DFT results

HfZr3NbS10 (P3m1), point defect Se_S (site 7 of 10), 1/30 substitution; r2SCAN+D3(BJ); N(E) within ~0.4 eV of EF: 0.197 states/eV per atom
Hf3Zr3CoSb2 (P-62m), point defect Vac_Zr[0], 27-atom supercell; r²SCAN; N(E) within ~0.4 eV of EF: 0.853 states/eV per atom